Computed values

Calculations on gaseous SnMe3(OSiH3) (name: trimethyl(siloxo)tin) with binary-encounter-Bethe (BEB) theory on G0W0 levels//ωB97X-D3(BJ) (remark: not checked against measurements) yield a σ_ion (total, electron impact, 12 eV) of 0.577 Å², a σ_ion (total, electron impact, 15 eV) of 2.55 Å², a σ_ion (total, electron impact, 20 eV) of 7.33 Å², a σ_ion (total, electron impact, 30 eV) of 13.8 Å², a σ_ion (total, electron impact, 50 eV) of 18.7 Å² and a σ_ion (total, electron impact, 70 eV) of 19.5 Å².

With ωB97M-V//r²SCAN+rVV10, we obtain for EtOH adsorbed on bare α-Al2O3(1-102) (molecular adsorbate, areal density 0.82 nm⁻²) a binding energy to the surface (negative if bound) of -1.93 eV.

With HSE06, we obtain for cadmium replacing arsenic in monoclinic As2Se3 (4e Wyckoff site, 3 Se neighbours, mean distance 2.42 Å) a nearest-neighbour distance dNN of Cd (neighbour: Se), charge +3 of 2.65 angstrom, a displacement of Cd from the lattice site in charge state +3 of 2.31 angstrom, a nearest-neighbour distance dNN of Cd (neighbour: Se), charge +1 of 2.58 angstrom, a displacement of Cd from the lattice site in charge state +1 of 1.40 angstrom, a nearest-neighbour distance dNN of Cd (neighbour: Se), charge -1 of 2.58 angstrom and a displacement of Cd from the lattice site in charge state -1 of 0.33 angstrom.

Calculations on the complex formed by magnesium replacing boron and a boron-on-nitrogen antisite in h-BN (at the measured lattice, charge +2, spin 1/2, about Cs symmetry, nucleus: B with 3 N at 1.53 to 1.62 Å, part of the defect and with the most spin) with HSE06 (remark: in a test radical the isotropic part was over 25% off the all-electron value) yield a ¹¹B isotropic HFCC of 171 MHz and an A_dip(¹¹B) (A∥ = A_iso + 2A_dip) of 30.2 MHz.

Calculations on NH3 on Ir(211) at an initial Cp coverage of 1.6 nm⁻² (in-plane cell area 1.82 nm²) with rev-vdW-DF2 yield a nearest-neighbour N_ads–Ir_surf distance of 2.15 angstrom and a r_max(N–H), adsorbate-internal bonds of 1.03 angstrom.

With r²SCAN+rVV10, we obtain for TiO2 (anatase, 16 f.u.) with Ti partially replaced by 1 Sc and 1 Sb (most favorable arrangement found, cell and ions relaxed, space group Pm, axes referred to ideal anatase, a ≤ b) (remark: not checked against measurements; includes local shifts around the defects) a mean polar displacement Δ_Ti along a of 0.000 angstrom, a mean Ti polar displacement along the b axis of 0.004 angstrom, a mean Ti polar displacement ⟨uc⟩ of 0.004 angstrom and an ionic polarisation using formal charges of 0.9 μC/cm².

Calculations on the complex formed by nitrogen replacing oxygen and nitrogen replacing oxygen in cubic Y2O3 (Ia-3) (lowest-energy structure taken separately for each charge) with HSE06 (remark: the supercell may bias an open shell's anisotropy; not checked against measurements) yield a lowest eigenvalue of the elastic dipole tensor in charge state +2, with the Fermi level at the VBM (positive for lattice expansion) of 0.7 eV, an elastic dipole P_mid (intermediate eigenvalue, positive for outward expansion of the crystal), charge +2, EF = VBM of 6.7 eV and a largest elastic dipole eigenvalue at charge +2, Fermi energy at the valence-band maximum (positive if the lattice expands) of 11.6 eV.

Calculations on a Si atom (in C8H21N2Si; bonded to H and 2 N, and to O of the surface) of reacted SiH2(NHtBu)2 (split into C8H21N2Si (on Cu and O) and OH (with O from the slab, with no bond to the surface)) on bare Cu2O(111) (coverage 0.81 per nm²) with r²SCAN ΔSCF on r²SCAN+rVV10 geometries (remark: not checked against measurements; another termination may be more stable; the surface is metastable, as it has a lower form; includes a rearrangement of the slab; other products may be lower) yield a core-level Si 2p3/2 binding-energy shift (relative to Si bonded to 2 H and 2 N in gaseous SiH2(NHtBu)2) of 0.71 eV, an initial-state part of the Si 2p3/2 shift (relative to Si bonded to 2 H and 2 N in gaseous SiH2(NHtBu)2) of 2.01 eV and a final-state (screening) part of the Si 2p3/2 shift (relative to Si bonded to 2 H and 2 N in gaseous SiH2(NHtBu)2) of -1.30 eV.

With RPBE ΔSCF on r²SCAN+rVV10 geometries, we obtain for a C atom (bonded to H, 2 C and Mg; one of 2 alike) of intact adsorbed MgCp2 on clean W(110) (surface coverage 0.88 nm⁻²) (remark: not checked against measurements; partly dissociated, with a bond stretched by over 18%) a core-level C 1s binding-energy shift (relative to C bonded to H, 2 C and Mg in gaseous MgCp2, after adding the adsorbate-free surface's work function) of -0.93 eV.

Calculations on a shorted metal-ferroelectric-metal structure of Pca2_1 Hf0.5Zr0.5O2(001) with Ti-terminated TiN(111) as top and bottom electrodes (8 cation planes thick, ordered alloy, rock-salt TiN strained to fit the film, abrupt single-domain model, polarization counted from cubic fluorite, polarized from bottom to top, with one added H atom between cation planes 2 and 3 from the bottom, one per 79 Å², neutral cell) with RPBE on r²SCAN+rVV10 geometries (remark: not checked against measurements; the defect may be spread over several sites; the film became distorted at an interface) yield an added-H formation energy with H2 at 0 K as reference, no corrections of 0.93 eV.

With rev-vdW-DF2, we obtain for the reaction Ni(tmeda)Cl2* + Al* → Ni(tmeda)Cl* + AlCl* on Ni(111) (tmeda: tetramethylethylenediamine) (remark: this method puts whole depositions too far uphill) a reaction energy for separately adsorbed reactants and products of -1.66 eV.

With r²SCAN, we obtain for an extra Ti atom in amorphous Ru46W28N26 (relaxed from the largest voids, mean over sites) (remark: a learned potential made the glass) a QTAIM charge of Ti at the equilibrium position of 1.59 e, a Bader volume of Ti at its equilibrium site of 8.7 Å^3, a magnetic moment of Ti at rest of 0 μ_B and a shortest Ti–X distance (X = any atom), relaxed geometry of 2.03 angstrom.